Simulation summary

Formula, Symmetry, experiment, Functional, Resistivity ρ at 300 K [micro-ohm cm]
RbPdPb, No. 11, -, r²SCAN, 61.2
LuRu2P2, I4/mmm, -, r²SCAN, 19.2
Zr6RuTe2, No. 189, -, GGA-PBEsol, 55.3
Ho2Ni2BeB6, No. 65, -, r²SCAN, 31.6
YZnSi, P-6m2, -, GGA-PBEsol, 21.2
rock-salt HfC, Fm-3m, resistivity 44 μΩ cm (cubic), r²SCAN, 13.0
Th2Zn, No. 140, -, GGA-PBEsol, 32.7
ZnAl, No. 194, -, r²SCAN, 6.5
CaNiIn4, No. 63, -, r²SCAN, 14.1
PdBe4Zn, No. 216, -, r²SCAN, 11.0
Ca2Pd2H, P4/mmm, -, GGA-PBEsol, 13.9
Ca3Ir4Al4, I-43m, -, r²SCAN, 56.4